First-principles data

With SG4, we obtain for NbNi4V (Cmmm) (remark: doubtful: the cell and its end members may not have kept one structure) an energy of mixing from NbNi2 and VNi2 in the I4/mmm structure of 17.46 meV/atom.